Simulation summary

NaLiMnBr4 (space group I-4) by DFT-r2SCAN => ΔEf -1.60 eV per atom
orthorhombic PdAu5Cu4 (space group Cmmm) by DFT-HSE06 => ΔEf -0.12 eV per atom